Computed values

Within PET-OMat-S (machine-learned potential), rhombohedral Y₄InN₅ in R3̄m is found to have a bulk modulus of 154 GPa.
Within r2SCAN, orthorhombic AgTlSe in Pnma is found to have a computed band gap of 0.91 eV.
trigonal InScO₃ in P3m1 ((112̄0)-plane biaxial strain: -2.4%) was studied in r2SCAN, where its volume equals 11.5 Å³/atom.
tetragonal sodium iodide (NaI) in I4₁/amd was studied in LDA (remark: doubtful: it includes the strain energy of another functional's geometry), where its energy relative to the rocksalt structure equals 145.1 meV/atom.
Within PBE, Ge2COS in Cc (+0.75% biaxial strain in the (001) plane) is found to have a lattice constant a of 9.837 Å, a lattice constant b of 6.547 Å, a lattice constant c of 5.735 Å, a density of 3.696 g/cm³, a mean distance to the nearest neighbour of 1.921 Å and a shortest distance from C to its first shell of neighbours of 1.872 Å.
tetragonal hafnium titanate (HfTiO₄) in I4̄m2 ((001)-plane biaxial strain: -1.2%) was studied in GW (G0W0 from PBE), where its computed smallest direct gap equals 4.361 eV.
Within PBEsol, Al3Pt2 in P-3m1 is found to have a density of states within about 0.2 eV of the Fermi level of 0.177 states/eV per atom.
orthorhombic NiCu₃ in Pmm2 was studied in PET-OMat-S (machine-learned potential), where its formation energy equals 0.02 eV/atom.
orthorhombic germanium(II) sulfide in Pnma ((100)-plane biaxial strain: -1%) was studied in rev-vdW-DF2, where its mean electron effective mass equals 0.25 m_e.
tetragonal barium iron tantalate (Ba₂FeTaO₆) in P4/mmm (ε_[110] = -3%, uniaxial) was studied in r2SCAN (remark: not the ground state), where its lattice constant a equals 3.981 Å, its lattice constant c equals 8.415 Å, its density equals 7.569 g/cm³, its mean distance to the nearest neighbour equals 2.139 Å, its shortest distance from Ta to its first shell of neighbours equals 1.974 Å and its longest distance from Ta to its first shell of neighbours equals 1.990 Å.
Within r²SCAN+rVV10, trigonal TaPF in P3m1 is found to have a density of states within about 0.2 eV of the Fermi level of 0.593 states/eV per atom and a mean Fermi velocity of 4.072 10⁵ m/s.
orthorhombic In₂Ga in Fmmm (Fmm2-type ordering) was studied in SevenNet-0 (machine-learned potential), where its energy relative to the Fmmm order equals 0.001 meV/atom.
Within PBE, monoclinic PtPdSe₄ in P2/m (remark: doubtful: it includes the strain energy of another functional's geometry) is found to have a formation energy of -0.32 eV/atom.
monoclinic GeSi₃O₈ in C2/m ((100)-plane biaxial strain: +1.5%) was studied in PET-MAD-S 1.6 (machine-learned potential), where its energy relative to the unstrained cell equals 6.390 meV/atom and its mean in-plane stress, positive in tension equals 8.265 GPa.
Within PBE, AgCl in F-43m (+3% uniaxial strain along [110]) is found to have an energy relative to the unstrained cell of 0.843 meV/atom and a uniaxial stress, positive in tension of 0.344 GPa.
tetragonal zinc tin diphosphide (ZnSnP₂) in P4̄m2 was studied in PET-OMat-S (machine-learned potential), where its lowest optical phonon at the zone centre (negative if imaginary) equals 83.62 cm⁻¹.